Computed values

According to r²SCAN + spin-orbit coupling, orthorhombic copper germanide (r2SCAN cell and atomic positions, with b > c > a) has a resistivity–mean free path product for transport along a, constant-λ approximation of 8.61 ×10⁻¹⁶ Ω m², a (ρ₀λ)_b, constant mean free path of 9.25 ×10⁻¹⁶ Ω m², a c-axis ρ₀λ figure of merit in the constant-mean-free-path approximation of 11.1 ×10⁻¹⁶ Ω m² and a ρ_0λ from the directionally averaged conductivity in the constant-mean-free-path approximation of 9.56 ×10⁻¹⁶ Ω m².
At the r²SCAN + spin-orbit coupling level, Pt2CdZn in P4/mmm (r2SCAN structure) shows a resistivity–mean free path product for transport along a, constant-λ approximation of 13.3 ×10⁻¹⁶ Ω m², a c-axis ρ₀λ figure of merit in the constant-mean-free-path approximation of 10.2 ×10⁻¹⁶ Ω m² and a ρ_0λ from the directionally averaged conductivity in the constant-mean-free-path approximation of 12.1 ×10⁻¹⁶ Ω m².
According to DFT (PBEsol), Ir2Si in Pnma (r2SCAN structure, axes b < a < c) has a resistivity–mean free path product for transport along a, constant-λ approximation of 15.4 ×10⁻¹⁶ Ω m², a (ρ₀λ)_b, constant mean free path of 15.8 ×10⁻¹⁶ Ω m², a c-axis ρ₀λ figure of merit in the constant-mean-free-path approximation of 21.3 ×10⁻¹⁶ Ω m² and a ρ_0λ from the directionally averaged conductivity in the constant-mean-free-path approximation of 17.1 ×10⁻¹⁶ Ω m².
According to LAK, Pb3Pd5 in C2/c, monoclinic (r2SCAN-relaxed structure, c < b < a) has a ρ_0λ from the directionally averaged conductivity in the constant-mean-free-path approximation of 17.9 ×10⁻¹⁶ Ω m².
At the DFT (PBEsol) level, α-PtZr (r2SCAN cell and atomic positions, with b > c > a) (remark: the lattice has imaginary phonons at 295 K in one or more functionals) shows a resistivity–mean free path product for transport along a, constant-λ approximation of 13.1 ×10⁻¹⁶ Ω m², a (ρ₀λ)_b, constant mean free path of 20.6 ×10⁻¹⁶ Ω m², a c-axis ρ₀λ figure of merit in the constant-mean-free-path approximation of 21.9 ×10⁻¹⁶ Ω m² and a ρ_0λ from the directionally averaged conductivity in the constant-mean-free-path approximation of 17.6 ×10⁻¹⁶ Ω m².
According to r²SCAN + spin-orbit coupling, NiNbTe5 in Cmcm, orthorhombic (r²SCAN geometry, a < b < c setting) (remark: without dispersion, so weakly bound layers or chains may lie too far apart) has a resistivity–mean free path product for transport along a, constant-λ approximation of 21.5 ×10⁻¹⁶ Ω m², a (ρ₀λ)_b, constant mean free path of 236 ×10⁻¹⁶ Ω m², a c-axis ρ₀λ figure of merit in the constant-mean-free-path approximation of 42.5 ×10⁻¹⁶ Ω m² and a ρ_0λ from the directionally averaged conductivity in the constant-mean-free-path approximation of 40.3 ×10⁻¹⁶ Ω m².
According to hybrid DFT (HSE06), Sn4Zn2Li3 in P6_3/mmc, hexagonal (at the r2SCAN equilibrium geometry) has a resistivity–mean free path product for transport along a, constant-λ approximation of 27.2 ×10⁻¹⁶ Ω m², a c-axis ρ₀λ figure of merit in the constant-mean-free-path approximation of 50.8 ×10⁻¹⁶ Ω m² and a ρ_0λ from the directionally averaged conductivity in the constant-mean-free-path approximation of 32.1 ×10⁻¹⁶ Ω m².
At the hybrid DFT (HSE06) level, HgMg2 in Pnma, orthorhombic (at the r2SCAN equilibrium geometry, lattice constants ordered b < a < c) shows a resistivity–mean free path product for transport along a, constant-λ approximation of 12.6 ×10⁻¹⁶ Ω m², a (ρ₀λ)_b, constant mean free path of 12.7 ×10⁻¹⁶ Ω m², a c-axis ρ₀λ figure of merit in the constant-mean-free-path approximation of 12.8 ×10⁻¹⁶ Ω m² and a ρ_0λ from the directionally averaged conductivity in the constant-mean-free-path approximation of 12.7 ×10⁻¹⁶ Ω m².
At the DFT (PBEsol) level, Au2Y in I4/mmm, tetragonal (remark: not checked against measurements) shows a resistivity–mean free path product for transport along a, constant-λ approximation of 16.3 ×10⁻¹⁶ Ω m², a c-axis ρ₀λ figure of merit in the constant-mean-free-path approximation of 14.1 ×10⁻¹⁶ Ω m² and a (ρ₀λ)_avg, average over transport directions, constant mean free path of 15.5 ×10⁻¹⁶ Ω m².
According to DFT (r2SCAN), CaPdPb in P-62m (r2SCAN structure) has a resistivity–mean free path product for transport along a, constant-λ approximation of 22.3 ×10⁻¹⁶ Ω m², a c-axis ρ₀λ figure of merit in the constant-mean-free-path approximation of 17.9 ×10⁻¹⁶ Ω m² and a ρ_0λ from the directionally averaged conductivity in the constant-mean-free-path approximation of 20.6 ×10⁻¹⁶ Ω m².
According to DFT (r2SCAN), SrRh2P2 in I4/mmm (r2SCAN structure) has a resistivity–mean free path product for transport along a, constant-λ approximation of 12.5 ×10⁻¹⁶ Ω m², a c-axis ρ₀λ figure of merit in the constant-mean-free-path approximation of 17.7 ×10⁻¹⁶ Ω m² and a ρ_0λ from the directionally averaged conductivity in the constant-mean-free-path approximation of 13.9 ×10⁻¹⁶ Ω m².
At the DFT (r2SCAN) level, InPdLu in P-62m, hexagonal (remark: not checked against measurements; the phonons aren't converged) shows a resistivity–mean free path product for transport along a, constant-λ approximation of 22.7 ×10⁻¹⁶ Ω m², a c-axis ρ₀λ figure of merit in the constant-mean-free-path approximation of 9.12 ×10⁻¹⁶ Ω m² and a (ρ₀λ)_avg, average over transport directions, constant mean free path of 15.2 ×10⁻¹⁶ Ω m².
At the LAK level, fluorite-type LaH2 in Fm-3m (r2SCAN structure) shows a ρλ at constant λ of 17.4 ×10⁻¹⁶ Ω m².
At the hybrid DFT (HSE06) level, Ni2LiP2 in I4/mmm, tetragonal (at the r2SCAN equilibrium geometry) shows a resistivity–mean free path product for transport along a, constant-λ approximation of 10.8 ×10⁻¹⁶ Ω m², a c-axis ρ₀λ figure of merit in the constant-mean-free-path approximation of 12.4 ×10⁻¹⁶ Ω m² and a ρ_0λ from the directionally averaged conductivity in the constant-mean-free-path approximation of 11.3 ×10⁻¹⁶ Ω m².
At the LAK level, PtMgSr in Pnma, orthorhombic (at the r2SCAN equilibrium geometry, lattice constants ordered b < a < c) shows a resistivity–mean free path product for transport along a, constant-λ approximation of 25.4 ×10⁻¹⁶ Ω m², a (ρ₀λ)_b, constant mean free path of 19.2 ×10⁻¹⁶ Ω m², a c-axis ρ₀λ figure of merit in the constant-mean-free-path approximation of 25.6 ×10⁻¹⁶ Ω m² and a ρ_0λ from the directionally averaged conductivity in the constant-mean-free-path approximation of 23.0 ×10⁻¹⁶ Ω m².
According to hybrid DFT (HSE06), RhSc3C4 in Immm, orthorhombic (r²SCAN geometry, a < b < c setting) (remark: the lattice has imaginary phonons at 295 K in one or more functionals) has a resistivity–mean free path product for transport along a, constant-λ approximation of 12.9 ×10⁻¹⁶ Ω m², a (ρ₀λ)_b, constant mean free path of 13.3 ×10⁻¹⁶ Ω m², a c-axis ρ₀λ figure of merit in the constant-mean-free-path approximation of 116 ×10⁻¹⁶ Ω m² and a ρ_0λ from the directionally averaged conductivity in the constant-mean-free-path approximation of 18.6 ×10⁻¹⁶ Ω m².
According to r²SCAN + spin-orbit coupling, Ca2Au2Pb in P4/mbm (r2SCAN structure) has a resistivity–mean free path product for transport along a, constant-λ approximation of 21.8 ×10⁻¹⁶ Ω m², a c-axis ρ₀λ figure of merit in the constant-mean-free-path approximation of 14.1 ×10⁻¹⁶ Ω m² and a ρ_0λ from the directionally averaged conductivity in the constant-mean-free-path approximation of 18.4 ×10⁻¹⁶ Ω m².
According to hybrid DFT (HSE06), CaCu2Ge2 in I4/mmm (r2SCAN structure) has a resistivity–mean free path product for transport along a, constant-λ approximation of 14.7 ×10⁻¹⁶ Ω m², a c-axis ρ₀λ figure of merit in the constant-mean-free-path approximation of 9.67 ×10⁻¹⁶ Ω m² and a ρ_0λ from the directionally averaged conductivity in the constant-mean-free-path approximation of 12.5 ×10⁻¹⁶ Ω m².
According to DFT (r2SCAN), In2AgNa3 in Fd-3m, cubic (at the r2SCAN equilibrium geometry) has a ρλ at constant λ of 33.3 ×10⁻¹⁶ Ω m².
According to hybrid DFT (HSE06), Ga13Nb5 in Cmmm, orthorhombic (DFT-r2SCAN optimised structure, c_0 < a_0 < b_0) has a resistivity–mean free path product for transport along a, constant-λ approximation of 27.4 ×10⁻¹⁶ Ω m², a (ρ₀λ)_b, constant mean free path of 48.8 ×10⁻¹⁶ Ω m², a c-axis ρ₀λ figure of merit in the constant-mean-free-path approximation of 20.6 ×10⁻¹⁶ Ω m² and a ρ_0λ from the directionally averaged conductivity in the constant-mean-free-path approximation of 28.4 ×10⁻¹⁶ Ω m².
According to DFT (r2SCAN), Heusler InPd2Lu (at the r2SCAN equilibrium geometry) has a ρλ at constant λ of 10.1 ×10⁻¹⁶ Ω m².
At the hybrid DFT (HSE06) level, ScNiC2 in P4/nmm (r2SCAN structure) shows a resistivity–mean free path product for transport along a, constant-λ approximation of 14.3 ×10⁻¹⁶ Ω m², a c-axis ρ₀λ figure of merit in the constant-mean-free-path approximation of 13.1 ×10⁻¹⁶ Ω m² and a ρ_0λ from the directionally averaged conductivity in the constant-mean-free-path approximation of 13.9 ×10⁻¹⁶ Ω m².
According to r²SCAN + spin-orbit coupling, Sn3Pt2 in P6_3/mmc, hexagonal (at the r2SCAN equilibrium geometry) has a resistivity–mean free path product for transport along a, constant-λ approximation of 12.3 ×10⁻¹⁶ Ω m², a c-axis ρ₀λ figure of merit in the constant-mean-free-path approximation of 40.2 ×10⁻¹⁶ Ω m² and a ρ_0λ from the directionally averaged conductivity in the constant-mean-free-path approximation of 16.0 ×10⁻¹⁶ Ω m².
At the r²SCAN + spin-orbit coupling level, NiZrSi in Pnma, orthorhombic (at the r2SCAN equilibrium geometry, lattice constants ordered b < a < c) shows a resistivity–mean free path product for transport along a, constant-λ approximation of 127 ×10⁻¹⁶ Ω m², a (ρ₀λ)_b, constant mean free path of 74.8 ×10⁻¹⁶ Ω m², a c-axis ρ₀λ figure of merit in the constant-mean-free-path approximation of 90.2 ×10⁻¹⁶ Ω m² and a ρ_0λ from the directionally averaged conductivity in the constant-mean-free-path approximation of 92.9 ×10⁻¹⁶ Ω m².
According to hybrid DFT (HSE06), Ca5Pd2 in C2/c (r2SCAN structure, axes b < c < a) has a ρ_0λ from the directionally averaged conductivity in the constant-mean-free-path approximation of 24.5 ×10⁻¹⁶ Ω m².
According to DFT (PBEsol), copper diselenide in Pnnm, orthorhombic (DFT-r2SCAN optimised structure, c_0 < a_0 < b_0) has a resistivity–mean free path product for transport along a, constant-λ approximation of 11.3 ×10⁻¹⁶ Ω m², a (ρ₀λ)_b, constant mean free path of 15.7 ×10⁻¹⁶ Ω m², a c-axis ρ₀λ figure of merit in the constant-mean-free-path approximation of 14.0 ×10⁻¹⁶ Ω m² and a ρ_0λ from the directionally averaged conductivity in the constant-mean-free-path approximation of 13.4 ×10⁻¹⁶ Ω m².
At the hybrid DFT (HSE06) level, InPd2Lu2 in P4/mbm, tetragonal (at the r2SCAN equilibrium geometry) shows a resistivity–mean free path product for transport along a, constant-λ approximation of 31.5 ×10⁻¹⁶ Ω m², a c-axis ρ₀λ figure of merit in the constant-mean-free-path approximation of 15.6 ×10⁻¹⁶ Ω m² and a ρ_0λ from the directionally averaged conductivity in the constant-mean-free-path approximation of 23.5 ×10⁻¹⁶ Ω m².
At the DFT (r2SCAN) level, 413 MAX phase Ti4AlN3 (at the r2SCAN equilibrium geometry) shows a resistivity–mean free path product for transport along a, constant-λ approximation of 54.2 ×10⁻¹⁶ Ω m², a c-axis ρ₀λ figure of merit in the constant-mean-free-path approximation of 50.6 ×10⁻¹⁶ Ω m² and a ρ_0λ from the directionally averaged conductivity in the constant-mean-free-path approximation of 52.9 ×10⁻¹⁶ Ω m².
At the hybrid DFT (HSE06) level, B33 PtHf (r2SCAN cell and atomic positions, with b > c > a) (remark: the lattice has imaginary phonons at 295 K in one or more functionals) shows a resistivity–mean free path product for transport along a, constant-λ approximation of 13.2 ×10⁻¹⁶ Ω m², a (ρ₀λ)_b, constant mean free path of 20.7 ×10⁻¹⁶ Ω m², a c-axis ρ₀λ figure of merit in the constant-mean-free-path approximation of 21.3 ×10⁻¹⁶ Ω m² and a ρ_0λ from the directionally averaged conductivity in the constant-mean-free-path approximation of 17.5 ×10⁻¹⁶ Ω m².
According to hybrid DFT (HSE06), SnNaS2 in R-3m, rhombohedral (at the r2SCAN equilibrium geometry) (remark: the lattice has imaginary phonons at 295 K in one or more functionals) has a resistivity–mean free path product for transport along a, constant-λ approximation of 16.8 ×10⁻¹⁶ Ω m², a c-axis ρ₀λ figure of merit in the constant-mean-free-path approximation of 41.2 ×10⁻¹⁶ Ω m² and a ρ_0λ from the directionally averaged conductivity in the constant-mean-free-path approximation of 20.9 ×10⁻¹⁶ Ω m².
At the DFT (PBEsol) level, D011 NiAl3 (DFT-r2SCAN optimised structure, c_0 < a_0 < b_0) shows a resistivity–mean free path product for transport along a, constant-λ approximation of 18.0 ×10⁻¹⁶ Ω m², a (ρ₀λ)_b, constant mean free path of 12.1 ×10⁻¹⁶ Ω m², a c-axis ρ₀λ figure of merit in the constant-mean-free-path approximation of 15.6 ×10⁻¹⁶ Ω m² and a ρ_0λ from the directionally averaged conductivity in the constant-mean-free-path approximation of 14.8 ×10⁻¹⁶ Ω m².
According to LAK, zeta′-SnAu5 (at the r2SCAN equilibrium geometry) has a resistivity–mean free path product for transport along a, constant-λ approximation of 10.9 ×10⁻¹⁶ Ω m², a c-axis ρ₀λ figure of merit in the constant-mean-free-path approximation of 14.7 ×10⁻¹⁶ Ω m² and a ρ_0λ from the directionally averaged conductivity in the constant-mean-free-path approximation of 12.0 ×10⁻¹⁶ Ω m².